Calculated properties

Task: estimate the DFT (r2SCAN) result for Al4 Fe1 Ru1 (F222, orthorhombic).
Answer: density 5.49 g/cm³, energy above competing phases 47 meV/atom and cohesive energy 4.68 eV/atom

Task: estimate the hybrid DFT (HSE06) result for Cu1 Hg1 In1 Te3 (Cm, monoclinic).
Answer: calculated least direct gap 0.55 eV and calculated band gap with spin-orbit coupling 0.32 eV